Mo-doped MgZnO2 (Pmc2₁) with 3.12% of the Mg sites replaced by Mo (6.6×10²⁰ cm⁻³) (ordered alloy, periodic array of neutral dopants, at the undoped r2SCAN lattice, site symmetry 1, no spin-orbit coupling) was studied in LAK on r²SCAN geometries (remark: not checked against measurements; another form is close in energy, and other methods may prefer it), where its mean energy of the second-lowest majority-spin Mo d level in the conduction band relative to the VBM equals 4.71 eV, its bottom of the second-lowest majority-spin Mo d level in the conduction band above the valence band edge equals 4.55 eV, its top of the second-lowest majority-spin Mo d-derived conduction-band level, measured from the valence band maximum equals 5.00 eV, its occupied fraction of the second-lowest majority-spin Mo d-like level in the CB equals 0.0 % and its Mo weight of the second-lowest majority-spin Mo d level in the CB equals 49 %.